| compound | space group | system | method | remark | result |
|---|---|---|---|---|---|
| BiIn2LiS2 | I-4m2, tetragonal | - | r2SCAN meta-GGA | - | volume 27 Å³/atom |
| Ti4CO5 | P-1 | Hf substituting for Ti (next to 1 C and 5 O), 1 in 12 | DFT (PBEsol) | doubtful: two programs disagree under PBEsol | substitution energy -0.3 eV |
| Sc3Mn2IrSn2Ge | Pm | - | PET-OMat-S (machine-learned potential) | - | formation energy -0.5 eV/atom |
| Ni2Ac4Mg2O11N | P4/mmm, tetragonal | middle dopant pair | r2SCAN+rVV10 | doubtful: it includes the strain energy of another functional's geometry | interaction energy of the pair (negative for attraction) 0.021 eV |
| D03 triiron aluminide | - | copper dopant on an iron site (next to 8 Fe), 1 out of 24 | r2SCAN+rVV10 | - | density of states within about 0.4 eV of the Fermi level 0.743 states/eV per atom; spin polarisation near the Fermi level -53.77 %; net spin moment of the cell 57.1 μB; largest spin moment on one atom 2.691 μB |
| ZnLaSi(11-20) | P63/mmc, hexagonal | 4.2-Å-thick slab | SevenNet-l3i5 (machine-learned potential) | - | surface energy 1.0 J/m2 |
| delafossite CuLaO2 | - | chromium dopant on a copper site, 1 out of 8 | PBEsol+U | - | net spin moment of the cell 4.999 μB |
| Ga2In4P5As | Cm, monoclinic | neutral phosphorus vacancy (site 3 of 5), supercell of 36 atoms | r2SCAN meta-GGA | - | computed widest gap near the Fermi level 0.222 eV; computed gap between filled and empty levels 0.000 eV |